DFT results

We ran r²SCAN+U+rVV10 on FrRaCrF5 (space group I4/mmm) and found that its magnetic moment per atom is 0.00 μ_B/atom.